| Formula | Symmetry | Functional | Remark | Result |
|---|---|---|---|---|
| ordered Cs<sub>0.5</sub>Rb<sub>0.5</sub>CaSb | P4mm | PET-OMat-S (machine-learned potential) | without LO-TO splitting | highest-frequency Γ mode without LO–TO splitting 185 cm^-1 |
| Sr5Te2S2Se | C2/m | PBEsol | - | longitudinal sound velocity v<sub>l</sub> (polycrystalline) 4.190 km s⁻¹; polycrystalline transverse sound velocity 2.458 km s⁻¹; Debye temperature (elastic) 258.6 K |
| Al<sub>2</sub>TiMo | P4/mmm | MS2 | - | density of states within about 0.2 eV of the Fermi energy 0.582 states/eV per atom; average electron speed at the Fermi level 4.054 10⁵ m/s |
| Cu<sub>2</sub>TeBr<sub>6</sub> | R-3 | LDA | - | effective mass of electrons 0.56 m_e |